formula & symmetry & case & functional & result \\
\hline
Ba$_2$ZnH$_6$ & P$\bar{3}$m1 & - & r2SCAN meta-GGA & lowest optical phonon frequency at Γ (imaginary shown as negative) 97.23 cm^-1; ε$_∞$ (isotropic average) 5.255; directionally averaged long-wavelength refractive index 2.292; birefringence (n$_e$ − n$_o$) -0.081 \\
Ga$_3$Al$_2$N$_4$P & R3m & - & r2SCAN meta-GGA & lowest optical phonon frequency at Γ (imaginary shown as negative) 72.38 cm^-1 \\
CdSnSiO$_5$ & C2/c & - & MACE-MPA-0 (machine-learned potential) & lowest optical phonon frequency at Γ (imaginary shown as negative) 17.35 cm^-1 \\
TaCoSn & F-43m & on the lattice of VCoSn & r2SCAN meta-GGA & lowest optical phonon frequency at Γ (imaginary shown as negative) 211.6 cm^-1 \\
K$_2$Mg$_2$Si$_2$O$_7$ & P$\bar{3}$1m & external pressure of 3 GPa & r2SCAN meta-GGA & lowest optical phonon frequency at Γ (imaginary shown as negative) 145.9 cm^-1 \\
ScAlN$_2$ & P$\bar{4}$m2 & external pressure of 4 GPa & DFT (PBEsol) & lowest optical phonon frequency at Γ (imaginary shown as negative) 267.6 cm^-1; average κ$_L$ at 300 K 86.18 W/m·K; lattice thermal conductivity κ$_⊥$ (normal to c) at 300 K 101.7 W/m·K; lattice contribution to the c-axis thermal conductivity at 300 K 55.09 W/m·K; κ$_l$,avg (300 K, no isotope scattering) 86.25 W/m·K \\
B4CO4 & I-4 & at 5 GPa & r2SCAN meta-GGA & lowest optical phonon frequency at Γ (imaginary shown as negative) 496.3 cm^-1; average κ$_L$ at 300 K 160.1 W/m·K; lattice thermal conductivity κ$_⊥$ (normal to c) at 300 K 161.9 W/m·K; lattice contribution to the c-axis thermal conductivity at 300 K 156.4 W/m·K; κ$_l$,avg (300 K, no isotope scattering) 170.8 W/m·K \\
Nb$_2$MoCo & P4/mmm & uniaxial [001] strain of +1.2% & DFT (PBEsol) & lowest optical phonon frequency at Γ (imaginary shown as negative) 113.3 cm^-1 \\
CaLaAuCu & Amm2 & on the lattice of CaLaPdCu & SevenNet-0 (machine-learned potential) & lowest optical phonon frequency at Γ (imaginary shown as negative) 69.15 cm^-1 \\
Be$_2$PN$_3$ & Cmc2$_1$ & external pressure of 10 GPa & r2SCAN+D4 & lowest optical phonon frequency at Γ (imaginary shown as negative) 334.8 cm^-1; ε$_∞$ (isotropic average) 4.326; directionally averaged long-wavelength refractive index 2.080 \\
Sr$_2$CdSe$_2$F$_2$ & P$\bar{4}$m2 & at the lattice parameters of Ba$_2$CdSe$_2$F$_2$ & r2SCAN meta-GGA & lowest optical phonon frequency at Γ (imaginary shown as negative) 43.31 cm^-1; ε$_∞$ (isotropic average) 4.468; directionally averaged long-wavelength refractive index 2.114 \\
Ca$_2$Co$_3$Au & R$\bar{3}$m & ε$_{biax}$ = +2% in the (10$\bar{1}$0) plane, all other strains zero & r2SCAN meta-GGA & lowest optical phonon frequency at Γ (imaginary shown as negative) 101.7 cm^-1 \\
Ba$_2$MgN$_6$C$_6$O$_6$ & R$\bar{3}$ & - & HSE06 hybrid DFT & lowest optical phonon frequency at Γ (imaginary shown as negative) 79.94 cm^-1 \\
Nb$_3$Mo & Immm & - & DFT-LDA & lowest optical phonon frequency at Γ (imaginary shown as negative) 172.9 cm^-1 \\
WTi$_2$VC$_4$ & R3m & - & MACE-MPA-0 (machine-learned potential) & lowest optical phonon frequency at Γ (imaginary shown as negative) 102.4 cm^-1 \\
BaSrCa$_2$O$_2$Te$_2$ & P3m1 & - & MACE-MPA-0 (machine-learned potential) & lowest optical phonon frequency at Γ (imaginary shown as negative) 46.84 cm^-1 \\